diamond-cubic Ge in Fd-3m, Ga on Ge's site next to a vacancy of Ge, at the measured lattice, charge 0, spin 1/2, about Cs symmetry, nucleus: Ge with 3 Ge at 2.48 to 2.53 Å, 3.58 Å from the atom with the most spin, mean of 2 alike; r2SCAN on HSE06 geometries (remark: sensitive to the k-mesh; rough, as it's sensitive to the k-mesh; the isotropic part lacks core polarization); a_iso(⁷³Ge) -40.3 MHz; anisotropic ⁷³Ge hyperfine coupling constant b (A∥ = a + 2b) -1.75 MHz